First-principles data

Cd2SiO4 (space group I-42m, no. 121) by r2SCAN+D3(BJ)-ATM (remark: without LO-TO splitting) => highest-frequency Γ mode without LO–TO splitting 911 cm-1
CoIr2Ru2 (space group Immm, no. 71) by LDA (remark: doubtful: it includes the strain energy of another functional's geometry) => formation enthalpy 0.05 eV atom⁻¹
SnCd7 (space group Fm-3m, no. 225), in the Ag7Sn lattice by r2SCAN => mean NN distance 2.941 Å, average nearest-neighbor distance at the 12-coordinate Cd site 2.941 Å
Ag4Sr (space group I4/mmm, no. 139) by HSE06 => min. optical phonon freq. at Γ (imag. as negative) 24.11 cm-1
InSiS3 (space group C2/m) by rVV10 => average distance from In to its 4 nearest neighbors 2.652 Å
Zn2CdMgO4 (space group Amm2, no. 38) by PBEsol (remark: doubtful) => mean high-frequency relative permittivity 4.857, direction-averaged n(0) 2.204
Ga5N2P2Sb (space group R3m, no. 160) by r2SCAN (remark: without LO-TO splitting) => highest-frequency Γ mode without LO–TO splitting 635 cm-1
Ca4Po3Te (space group Pm-3m, no. 221) by PET-MAD-S 1.6 (machine-learned potential) => atomic volume 34.1 A^3/atom